First-principles data

A Zn atom (bonded to 4 O; 3.46 Å from the defect) at an O vacancy holding two H (charge +2; as one H on metal and a hydroxyl; the missing O was bonded to 3 In; nearest metals In at 2.0 Å, In at 2.1 Å, In at 2.3 Å, Zn at 3.1 Å and In at 3.2 Å) in InGaZnO4 with an amorphous structure was studied in r2SCAN (remark: such values missed their lab check; a learned potential made the glass), where its C_Q (e²qQ/h) of ⁶⁷Zn equals 23.9 MHz and its EFG asymmetry parameter η equals 0.67.